- Mg$_5$Se$_4$Te (space group I$\bar{4}$m2, No. 119), (100) facet, 6.4 Å thin film: HSE06 hybrid DFT calculated band gap E$_g$ 2.89 eV
- Sc8BiSbTe6 (space group Fmm2): DFT (PBEsol) enthalpy of formation -1.15 eV per atom
- NbNi2Sn (space group Fm-3m), (110) surface, 10.8 Å film: r²SCAN+rVV10 density of states within about 0.2 eV of the Fermi energy 0.526 states/eV per atom
- La$_3$As$_2$S (space group Immm, No. 71), (100) facet, 8.5 Å thin film: r2SCAN meta-GGA specific surface energy 1.20 J/m^2
- AlRh$_4$La$_2$Ge$_3$ (space group P$\bar{4}$m2, No. 115), neutral V$_\text{Ge}$ (4-fold site), supercell size: 30 atoms: rev-vdW-DF2 density of states within about 0.4 eV of the Fermi energy 0.524 states/eV per atom
- CdMgS$_2$ (space group Pna2$_1$, No. 33), (100) facet, 7.1 Å thin film: r2SCAN meta-GGA VBM depth below vacuum 6.51 eV
- CoTa$_4$P (space group P4/mcc, No. 124): DFT (PBEsol) density of states within about 0.4 eV of the Fermi energy 0.738 states/eV per atom
- Mo$_4$Sc$_3$ (space group I4/mmm, No. 139), (100) facet, 6.3 Å thin film: HSE06 hybrid DFT density of states within about 0.2 eV of the Fermi energy 0.974 states/eV per atom